TaCo2Al [#123] was studied in r²SCAN, where its incompressibility equals 219 GPa.
rhombohedral germanium(II) telluride (at 3 GPa) was studied in GGA-PBEsol, where its incompressibility equals 61 GPa. In the lab, GeTe (R3m) at ambient pressure shows a bulk modulus of 49.9 GPa.
Within GGA-PBEsol, La4PSe3 [#221] is found to have an incompressibility of 80 GPa.
Within LDA, zinc-blende ZnS [F-43m] is found to have an incompressibility of 87 GPa. In the lab, it shows a bulk modulus of 77.6 GPa (zincblende).
Within PET-OMAD-S (machine-learned potential), cubic barium difluoride [#225] is found to have an incompressibility of 63 GPa. Experiment gives BaF2 (Fm-3m) a bulk modulus of 58.4 GPa (single crystal, 298 K, from single-crystal elastic constants).
perovskite barium metastannate (at 5 GPa) was studied in GGA-PBE, where its incompressibility equals 162 GPa. In experiments on BaSnO3 (cubic, Pm-3m) at ambient pressure, the bulk modulus is 146 GPa (ceramic).
Within GGA-PBE, AlB2N3 [#119] is found to have an incompressibility of 284 GPa.
TaV2B6 [#166] was studied in GGA-PBEsol, where its incompressibility equals 303 GPa.
gallium(III) antimonide (ε_[111] = +0.75%, uniaxial) was studied in GGA-PBEsol, where its incompressibility equals 51 GPa. Measurements on unstrained GaSb (F-43m) find a bulk modulus of 56.4 GPa (single crystal, 298 K, from single-crystal elastic constants).
rock salt sodium fluoride was studied in LDA, where its incompressibility equals 62 GPa. When it is measured, the bulk modulus is 46.48 GPa (NaCl structure, ultrasonic).
TiRuAgGa [#119] was studied in PET-MAD-S 1.6 (machine-learned potential), where its incompressibility equals 162 GPa.
AlBNAs [#160] (-3% isotropic strain within the (0001) plane) was studied in GGA-PBEsol, where its incompressibility equals 182 GPa.